Computed values

LAK on r2SCAN geometries predicts that an In atom (bonded to 5 O at 2.02 to 2.29 Å) in InGaZnO4 in the amorphous phase (quenched sample no. 2, free of defects) (remark: such values missed their lab check, which had only other elements; a learned potential made the glass) has a ¹¹⁵In NMR quadrupolar coupling parameter C_Q of 173 MHz.